According to DFT-HSE06, the (001) surface of NiV2S4 (C2/m) (10.4 Å film) (remark: doubtful: it includes the strain energy of another functional's geometry) has a surface energy per unit area of 1.9 J m-2. According to DFT-r2SCAN, pyrochlore Lu2Ge2O7 (Fd-3m, cubic) (remark: doubtful: two programs disagree under PBEsol) has a theoretical band gap E_g of 4.0 eV. According to SevenNet-0 (machine-learned potential), the C_N defect in HfZrN (P3m1, trigonal) (1 in every 9 substituted) has a substitution energy of 1.5 eV. According to DFT-r2SCAN, the V_Al⁰ defect (site 2 of 3) in Ti2CuAl3 (P3m1, trigonal) (simulation box of 24 atoms) has a DOS near E_F (about ±0.4 eV) of 0.643 states/eV per atom. According to DFT-HSE06, a (10-10)-oriented surface of Ru3PtGa4 (R-3m, rhombohedral) (t_film = 4.9 Å) has a theoretical band gap E_g of 0.0 eV. At the GAM level, the V_Mg⁰ defect (4-fold site) in Mg6YAg4 (P-6m2, hexagonal) (33-atom cell, μ_i = μ_i(pure element)) (remark: doubtful: it includes the strain energy of another functional's geometry) shows a formation energy E_f of 0.6 eV. At the DFT-PBEsol level, Ca3PbAg4Bi4 (Cm) shows a formation energy from the elements of -0.4 eV/atom. At the OFR2 level, a neutral Ti vacancy in Ti2RhPtGa2 (P-6m2) (36-atom cell, from the pure elements) (remark: doubtful: it includes the strain energy of another functional's geometry) shows a formation energy E_f of 2.4 eV.